Computed values

| Formula | Space group | System | Theory | Remark | Result |
|---|---|---|---|---|---|
| VHfS4 | - | 2D sheet | DFT-PBE | - | E_vac − EF 5.8 eV |
| ZrSi3O8 | P3m1, no. 156 | - | HSE06@PBE | - | calculated minimum direct band gap 6.168 eV |
| TbNdNi2As2 | P63/mmc | - | DFT-PBE | - | unit-cell parameter a 4.101 angstrom; c 15.74 angstrom |
| HfN | P63/mmc | -3% biaxial strain in the (0001) plane | DFT-r2SCAN | - | DOS near EF (about ±0.2 eV) 0.273 states/eV per atom; strain energy 45.46 meV/atom; half-trace of the in-plane stress tensor (compression negative) -21.23 GPa |
| Al2Sc3N5 | I4/mmm, no. 139 | - | DFT-r2SCAN | - | calculated minimum direct band gap 0.710 eV |
| SnSi11 | R3, no. 146 | - | GFN1-xTB (tight binding) | - | average electron effective mass 0.36 m0 |
| ZrTaN2 | P-6m2 | - | DFT-PBEsol | - | DOS near EF (about ±0.2 eV) 0.464 states/eV per atom; Fermi velocity averaged over the Fermi surface 6.084 10⁵ m/s |
| YAg2P2 | I4/mmm | - | DFT-PBE | doubtful: it includes the strain energy of another functional's geometry | ΔEf -0.4 eV/atom |